formula  space group  system  functional  remark  result
β-Si3N4  -  Os_Si center, M_tot = 1 μ_B at q = -5, M_tot = 0 μ_B at q = -6  DD-r2SCAN  an unsure charge correction; such values missed their lab check  vertical emission energy for radiative electron capture at charge state -5 0.25 eV; vertical photoionization energy for electron emission from charge state -6 1.58 eV; vertical PL energy, valence band hole captured by the defect at q = -6 5.37 eV; optical ionization energy (vertical) for hole detrapping from charge -5 6.70 eV
TaC  No. 225  Cu diffusion by exchange with a vacancy, on the Ta sublattice, in a pair with one Ta vacancy  r²SCAN  -  Bader atomic charge of copper in the transition-state configuration 0.50 e; Cu magnetic moment at the saddle point 0.0 Bohr magnetons; defect relaxation volume in the saddle-point configuration 4.5 Å^3; d_min(Cu-C) at the TS 1.96 angstrom
CCHCHCCHC adsorbed on Rh(111) precovered with 4.0 CO per nm²  -  1.01 nm² cell  rev-vdW-DF2  -  shortest C–Rh bond length between adsorbate and surface 1.95 angstrom; maximum C-C bond length within the adsorbate 1.47 angstrom; longest intra-adsorbate C-H bond length 1.10 angstrom
an adlayer of atomic C on Ru(10-11)  -  0.93 nm² cell  r2SCAN+rVV10//rev-vdW-DF2  lies above a mixture of thinner and denser layers in rev-vdW-DF2  E_f per adsorbate at 9.7 nm⁻² (average, referenced to CH4(g) and H2(g)) 1.55 eV
CH3CH2C(O)CHCHCHCH* + O* -> CH3CH2C(O)CCHCHCH* + OH* on Co (0001)  -  -  RPBE//rev-vdW-DF2  -  activation barrier from reactants adsorbed at infinite separation 1.30 eV
amorphous InGaZnO4 generated with a cooling rate of 270 K/ps  -  O atom (bonded to 2 Ga and 1 Zn; 3.37 Å from the defect) at an O vacancy (charge +2; the missing O was bonded to 1 In and 2 Zn; nearest metals Zn at 2.6 Å, Zn at 2.7 Å, In at 3.1 Å, Zn at 3.5 Å and Ga at 3.6 Å)  LAK on r2SCAN geometries  such values missed their lab check; a learned potential made the glass; includes a lasting rearrangement of the glass; the sign means little, as η is near 1  nuclear quadrupole coupling constant C_Q of ¹⁷O 3.20 MHz
quartz (SiO2)  No. 154  (F_O + F_O) complex, charge +1, spin 1/2, about C1 symmetry, nucleus: F with 1 Si at 1.59 Å, part of the defect, 2.68 Å from the atom with the most spin  PBEsol on HSE06 geometries  this charge is never the stable one; in a test radical the isotropic part was over 25% off the all-electron value  ¹⁹F isotropic hfc constant 445 MHz; b(¹⁹F) in A∥ = a + 2b 173 MHz
monoclinic HfO2  No. 14  V_O center, charge +1, spin 1/2, on the O site with 3 Hf at a mean 2.08 Å, about C1 symmetry, nucleus: Hf with 7 O at 2.04 to 2.25 Å, 3.39 Å from the atom with the most spin  PBEsol on HSE06 geometries  -  Voronoi spin population of the atom 0.005 electrons